Crystal; Space group; System; Method; Remark; Result
C8H4N2Se2; P2_1/c, #14; at 0.5 GPa; HSE06+D3; -; frequency of the lowest Γ-point optical mode (negative values denote imaginary frequencies) 32.60 cm⁻¹
Y6Fe4AgAu; I4/mmm, #139; -; PBEsol; -; ΔE_f -0.06 eV per atom
Fe2PtAl3; P4/mmm, #123; -; PBEsol; -; "C13 148.1 GPa; C33 314.8 GPa; C44 127.1 GPa; maximum spin magnetic moment on a single atom 0.288 μB; VRH Poisson's ratio 0.311"
Mg3Sn2S2Te3; R3m; -; r2SCAN0; -; computed E_gap 0.96 eV
LaYScAlO6; R3, #146; -; PBEsol; -; "C33 251.6 GPa; C44 77.93 GPa; VRH Poisson's ratio 0.275; longitudinal sound speed in the polycrystalline material 7.116 km s⁻¹; transverse elastic wave velocity in the polycrystal 3.963 km s⁻¹; Θ_D (elastic) 579.8 K"
HfFePd6; P4/mmm, #123; -1.6% biaxial strain in the (001) plane; LDA; -; mean atomic volume 14.2 Å3/atom
Au2N2C2SO; Pm, #6; -; rev-vdW-DF2; -; ΔE_f 0.10 eV per atom
C10H10Br4N2Pt; C2/m, #12; -; r2SCAN+D3(BJ); doubtful; "⟨ε_∞⟩ 3.927; long-wavelength refractive index n_∞ averaged over polarisation directions 1.982"
Y2WMoGe2C; Cm, #8; -; SevenNet-0 (machine-learned potential); -; "G_VRH 33.62 GPa; Hill-averaged Young's modulus 91.80 GPa; VRH Poisson's ratio 0.365; longitudinal sound speed in the polycrystalline material 4.507 km s⁻¹; transverse elastic wave velocity in the polycrystal 2.077 km s⁻¹; Θ_D (elastic) 262.4 K"
Ru5NiSi6; C2/m; +2% uniaxial strain along [010], other dimensions held; PBEsol; -; "near-Fermi-level density of states (DOS, window half-width ≈ 0.4 eV) 0.438 states/eV per atom; strain energy 5.078 meV/atom; σ (uniaxial, tension positive) 6.799 GPa"
ScNiC2; Amm2; -; PBEsol; -; frequency of the lowest Γ-point optical mode (negative values denote imaginary frequencies) 221.0 cm⁻¹
PbCdZnSe3; P3m1, #156; -; HSE06; -; computed E_gap 1.72 eV
Cs2PoI6; Fm-3m; -; r2SCAN; -; "⟨ε_∞⟩ 4.490; long-wavelength refractive index n_∞ averaged over polarisation directions 2.119; n_e − n_o 0.000"
C6H23N3NiO7S; P-1, #2; -; HSE06; -; net spin moment 0.05 Bohr magnetons per atom
Y3Zn2Ga; P-3m1, #164; +2.4% biaxial strain in the (0001) plane, other dimensions held; HSEsol; -; computed E_gap 0.00 eV
NpPd5Al2; I4/mmm, #139; -; r2SCAN; not the ground state; ΔE_f -0.82 eV per atom